Calculations on the reaction AsH2* + H* → AsH* + H2(g) (elimination from an adsorbed fragment; the group's H leaves with the other site's H) at two bonded surface atoms (Ge-AsH2 and Ge-H) on Si(110) with all other surface sites terminated by H (cell area 1.25 nm²) with r2SCAN+rVV10 yield a H···H distance at the TS (bond formation) of 0.78 angstrom, a TS bond length of the scissile As-H bond of 2.42 angstrom, a TS bond length of the scissile Ge-H bond of 2.37 angstrom and a lower bound on the imaginary frequency of the transition state of 255 cm^-1.
Calculations on interstitially incorporated Mo in amorphous Y₂Si₂O₇ (total charge +1, EF halfway between the band edges, sample mean over cells with the metal at each cell's lowest-energy site) with r2SCAN+rVV10 on r2SCAN geometries (remark: not checked against measurements; a learned potential made the glass) yield a dissolution energy relative to bulk Mo of 2.71 eV and a dissolution energy with respect to a free Mo atom of -3.28 eV.
Calculations on an O atom (bonded to 2 In, 1 Ga and 1 Zn; 3.28 Å from the defect) at an O vacancy holding two H (charge 0; as two H on metals; the missing O was bonded to 2 In and 1 Ga; nearest metals Ga at 2.0 Å, In at 2.0 Å, In at 2.2 Å, Ga at 3.2 Å and Ga at 3.4 Å) in amorphous In-Ga-Zn-O (In:Ga:Zn = 3:2:1) with HSE06 on r2SCAN geometries (remark: such values missed their lab check; a learned potential made the glass) yield a ¹⁷O quadrupole coupling constant (C_Q) of -2.61 MHz.
Calculations on gaseous AlMe(acac) (name: (acetylacetonato)(methyl)aluminium) with binary-encounter-Bethe (BEB) theory on G0W0 levels//ωB97X-D3(BJ) (remark: this method missed its lab check) yield a peak total electron-impact ionisation cross-section of 22.0 Å².